First-principles data

Calculations on a Zn atom (bonded to 4 O at 1.92 to 2.10 Å) in low-density amorphous InGaZnO4 (4.75 g/cm³) (quenched structure 3, no defects) with HSE06 on r2SCAN geometries (remark: such values missed their lab check; a learned potential made the glass) yield a C_Q(⁶⁷Zn) of 22.4 MHz.